Formula; System; Method; Remark; Result
O interstitial in amorphous In-Ga-Zn-O (In:Ga:Zn = 5:1:3); settles as a peroxide anion when the defect charge is 0, O coordination 1.87 Å (Ga) and 2.20 Å (In), partner O coordination 1.98 and 2.07 Å (both Zn); r2SCAN; "a learned potential made the glass; not checked against measurements, and a related check on crystals missed; one site in one model"; (0/-2) thermodynamic transition level above the valence band edge 0.66 eV
amorphous In-Ga-Zn-O (In:Ga:Zn = 1:2:1); "O atom (bonded to 2 In and 1 Ga; 3.66 Å from the defect) at interstitial H (charge -1; as H on metal; nearest metals Zn at 1.7 Å, Ga at 1.9 Å, Zn at 2.6 Å, Ga at 2.9 Å and In at 3.0 Å)"; LAK on r2SCAN geometries; "such values missed their lab check; a learned potential made the glass; usually not the lowest form at this charge; includes a lasting rearrangement of the glass"; ¹⁷O quadrupole coupling constant (C_Q) 4.58 MHz